Calculated properties

Pt3Se2S6 in P1, no. 1
functional: DFT-r2SCAN
S–neighbour distance averaged over the 3 closest atoms: 2.378 Å

Zr4P2SeS3 in Pm, no. 6
functional: r2SCAN+D3(BJ)
S–neighbour distance averaged over the 3 closest atoms: 2.565 Å
Se–neighbour distance averaged over the 3 closest atoms: 2.682 Å

Cs3La3Te2S4 in P1, no. 1
functional: DFT-r2SCAN
S–neighbour distance averaged over the 3 closest atoms: 2.928 Å

In6Te3SeS2 in P1, no. 1
functional: r2SCAN+D3(BJ)
S–neighbour distance averaged over the 3 closest atoms: 2.585 Å

Ga2SeS2 in Imm2, no. 44
functional: DFT-r2SCAN
remark: doubtful: two programs disagree under PBEsol
S–neighbour distance averaged over the 3 closest atoms: 2.330 Å

Zr2Ti2Se7S in Cm, no. 8
functional: r2SCAN+D3(BJ)
S–neighbour distance averaged over the 3 closest atoms: 2.475 Å
Se–neighbour distance averaged over the 3 closest atoms: 2.624 Å

ScZn2SbSO5 in P1, no. 1
functional: DFT-r2SCAN
S–neighbour distance averaged over the 3 closest atoms: 2.395 Å

Pb4Se3S5 in Cm, no. 8
functional: DFT-r2SCAN
S–neighbour distance averaged over the 3 closest atoms: 2.697 Å
Se–neighbour distance averaged over the 3 closest atoms: 2.810 Å

CaBi2S4 in C2/m, no. 12
functional: DFT-r2SCAN
S–neighbour distance averaged over the 3 closest atoms: 2.763 Å

In4SeS5 in Cm, no. 8
functional: r2SCAN+D3(BJ)
S–neighbour distance averaged over the 3 closest atoms: 2.576 Å
Se–neighbour distance averaged over the 3 closest atoms: 2.619 Å

Ge2PtS6 in C2/m, no. 12
functional: r2SCAN+rVV10
S–neighbour distance averaged over the 3 closest atoms: 2.397 Å